According to DFT-r2SCAN, HgZn2S2Te in Imm2 has a calculated widest gap near the Fermi level of 0.519 eV and a calculated gap between filled and empty levels of 0.519 eV.
At the DFT-HSE06 level, the (010) surface plane of As1 Ba2 Hg1 Sb1 in P21/m (4.7 Å film) shows a surface energy of 0.51 J/m².
According to DFT-PBEsol, the neutral Pt vacancy (VPt) in Mo3 Pt1 Rh1 W3 in P-4m2 (32-atom cell) has a density of states within about 0.4 eV of the Fermi level of 0.985 states/eV per atom.
According to r²SCAN+SOC, the neutral Ge vacancy (VGe) (3-fold site) in C5 Ge2 Si5 in P3m1 (48-atom cell, from the pure elements) (remark: doubtful: it includes the strain energy of another functional's geometry) has a formation energy of 5.61 eV.
According to TASK, the (11-20) surface plane of sodium peroxide in P63/mmc (7.4 Å film) has an ionization energy of 2.46 eV.
According to DFT-r2SCAN, a Co dopant on a Fe site (CoFe) in Fe3 Pt1 in Pm-3n (1 in 24) has a density of states within about 0.4 eV of the Fermi level of 0.517 states/eV per atom, a spin polarisation near the Fermi level of -48.73 %, a net spin moment of the cell of 72.96 μB and a largest spin moment on one atom of 3.129 μB.
At the r²SCAN+D3(BJ) level, a sheet of HfTiPt2Se8 in C2 (2 layers) (remark: doubtful: the k-points may have missed a band edge, or a crossing of bands) shows an electron affinity of 4.86 eV.
At the r²SCAN+rVV10 level, the (100) surface plane of Ir1 Ni1 O6 Sr2 in I4/m (10.9 Å film) shows a largest spin moment on one atom of 1.625 μB.
According to DFT-PBEsol, Ga1 Rh6 Sc5 in Immm has a density of states within about 0.4 eV of the Fermi level of 0.329 states/eV per atom, a shear modulus (Hill average) of 68.18 GPa, a Young's modulus (Hill average) of 179.4 GPa, a Poisson's ratio (Hill average) of 0.316, a longitudinal speed of sound in a polycrystal of 5.596 km/s and a transverse speed of sound in a polycrystal of 2.904 km/s.
According to MACE-MPA-0 (machine-learned potential), ordered HfVSi0.75Ge0.25 in Amm2 has a volume of 16.1 Å³ per atom.
According to DFT-PBEsol, the (010) surface plane of Co4 Ir3 in P-1 (10.4 Å film) has a surface energy of 2.93 J/m².
According to DFT-HSE06, a Ti dopant on a Ta site (TiTa) (next to 12 Pd) in Au2 Pd7 Ta3 in I4/mmm (1 in 6) has a density of states within about 0.4 eV of the Fermi level of 0.353 states/eV per atom.
According to DFT (LDA), Sc2FeSi2 in C2/m has a density of states within about 0.2 eV of the Fermi level of 0.675 states/eV per atom.
According to DFT-HSE06, Pt1 S1 Sn1 in Pca21 has a calculated smallest direct gap of 1.244 eV.
According to PET-MAD-S 1.6 (machine-learned potential), the (11-20) surface plane of As1 Hg1 P1 in P3m1 (7.0 Å film) has a surface energy of 0.42 J/m².
At the HSE06+D3(BJ) level, Se substituting for As in Bi4As2S3 in P-3m1 (1 in 8) shows a substitution energy of -0.39 eV.
At the DFT-r2SCAN level, the (110) surface plane of Ir1 W1 in P4/mmm (11.7 Å film) shows a work function of 4.76 eV.
At the r²SCAN+D3(BJ) level, Cl substituting for Se (site 1 of 2) in Hf5S8Se2 in P3m1 (1 in 6) shows a lattice constant a of 3.643 Å, a lattice constant c of 29.75 Å, a mean distance from the doped site to its 3 nearest neighbours of 2.679 Å and a change in volume per atom of -0.540 %.
According to DFT-r2SCAN, the (10-10) surface plane of Ca3 Ge2 In3 Ir1 in P-62m (6.3 Å film) has a work function of 3.53 eV.
At the DFT-PBEsol level, a neutral O vacancy (next to 1 Ru) in Y6RuO12 in R-3 (38-atom cell, from the pure elements) shows a formation energy of 1.78 eV.
According to DFT-HSE06, the (001) surface plane of aluminum phosphide in P42/mnm (7.8 Å film) has an ionization energy of 6.26 eV.
According to DFT-r2SCAN, an Al dopant on an In site (AlIn) (12-fold site) in Ca3 Ge2 In4 in P31m (1 in 12) has a lattice constant a of 7.558 Å, a lattice constant c of 4.531 Å, a mean distance from the doped site to its 12 nearest neighbours of 3.255 Å and a change in volume per atom of -1.364 %.
At the DFT-PBEsol level, the neutral Sb vacancy (VSb) (site 2 of 3) in ordered GaP0.5Sb0.5 in P1 (24-atom cell, from the pure elements) shows a formation energy of 2.24 eV.
At the DFT-r2SCAN level, Pd3 Pt3 W2 in C222 shows a volume of 15.1 Å³ per atom.
At the DFT-PBEsol level, the neutral Cu interstitial (Cu_i) in B2 Ga2 In1 Sb5 in Cm (30-atom cell, from the pure elements) shows a formation energy of 1.22 eV.
At the rev-vdW-DF2 level, an Ag dopant on a Si site (AgSi) in orthorhombic platinum silicide in Pnma (1 in 16) (remark: doubtful: it includes the strain energy of another functional's geometry) shows a substitution energy of 0.66 eV.
At the DFT-HSE06 level, the (100) surface plane of Fe1 Ni4 Pd1 in C2/m (3.8 Å film) shows a calculated band gap of 0.00 eV.
At the DFT-r2SCAN level, Ba2 Mg1 O6 Sb1 in Fm-3m shows a lattice constant a of 8.194 Å.
According to DFT-HSE06, the neutral Cr vacancy (VCr) in Cr2 O4 Ti1 in Fddd (28-atom cell) has a calculated widest gap near the Fermi level of 1.945 eV, a calculated gap between filled and empty levels of 1.945 eV, a net spin moment of the cell of 2 μB and a largest spin moment on one atom of 3.198 μB.
According to DFT-PBEsol, Au1 Pt5 V4 in P4/mmm has a density of states within about 0.2 eV of the Fermi level of 0.685 states/eV per atom.
At the DFT-HSE06 level, Co3 Fe1 Pd1 in Cmcm shows a density of states within about 0.4 eV of the Fermi level of 0.345 states/eV per atom, a spin polarisation near the Fermi level of -39.28 % and a largest spin moment on one atom of 3.389 μB.
According to DFT-PBEsol, Cu1 O4 Y2 in Cmce has a density of states within about 0.4 eV of the Fermi level of 0.149 states/eV per atom.